Simulation summary

HSE06 gives Mg2Rh3Si (Cmmm) a calculated band-gap energy of 0.0 eV.
MACE-MPA-0 (machine-learned potential) gives antimony at the tin position (Sb_Sn) in SrSnO3 (R-3c) (1 in every 8 substituted) a substitution energy of 0.4 eV.
SevenNet-l3i5 (machine-learned potential) gives the (11-20) surface of InGaZnO4 (R3m) (5.0 Å film) (remark: doubtful: the cells may differ in a second way, such as a distortion that only some of them made, so their differences needn't come from the stated change) a surface energy γ of 1.1 J/m2.
r2SCAN predicts that gallium at the zinc position (Ga_Zn) in ZnSnAsSb (Cc) (1 in every 8 substituted) (remark: doubtful) has a substitution energy of 0.4 eV.
TM predicts that WAlGe (I4mm) has a DOS within ~0.4 eV of EF of 0.444 states/eV per atom.
PBEsol gives PdPtGe (P6_3mc) a DOS within ~0.2 eV of EF of 0.343 states/eV per atom, a Voigt–Reuss–Hill shear modulus of 55.05 GPa, an isotropic Young's modulus in the Voigt–Reuss–Hill (VRH) scheme of 149.3 GPa, an elastic tensor component C11 of 283.7 GPa, an elastic tensor component C12 of 172.1 GPa and an elastic tensor component C13 of 143.5 GPa.
PBEsol predicts that Cd3Zn2Se2Te3 (R3m) has a lowest zone-centre optic mode frequency (negative when imaginary) of 23.67 cm⁻¹.
r2SCAN+SOC predicts that the (10-10) face of Ca2Pd3Sb (P6_3/mmc) (4.8-Å-thick slab) (remark: doubtful: it includes the strain energy of another functional's geometry) has a surface energy γ of 1.1 J/m2.
r2SCAN predicts that a neutral missing silicon atom (v_Si) (site 8 of 9) in SnGe4Si9 (R3m) (supercell of 42 atoms) has an average outward relaxation of the first-neighbor shell around the defect of -0.559 Å and a largest displacement magnitude among host-lattice atoms of 2.123 Å.
optB88-vdW gives the (100) surface of PtNi3 (I4/mmm) (3.6 Å film) a DOS within ~0.2 eV of EF of 1.719 states/eV per atom, a spin polarization near EF of -68.11 % and a highest spin moment of any atom of 0.778 Bohr magnetons.
r2SCAN+rVV10 predicts that IrNiCu2 (P4mm) has a formation energy of 0.1 eV per atom.
MACE-MPA-0 (machine-learned potential) predicts that manganese at the cadmium position (Mn_Cd) (site 4 of 5) in Cd5HgTe6 (P1) (1 in every 10 substituted) has a substitution energy of 0.7 eV.